DFT results

With DD-PBE0 on HSE06 geometries, we obtain for a F–F defect pair (FO–FO) in rutile titanium(IV) oxide (No. 136) (charge +1, spin 1/2, about C1 symmetry, nucleus: Ti with 6 O at 2.01 to 2.04 Å, with the most spin) (remark: not checked against measurements; this charge is never the stable one) a ⁴⁷Ti QCC of 26.9 MHz.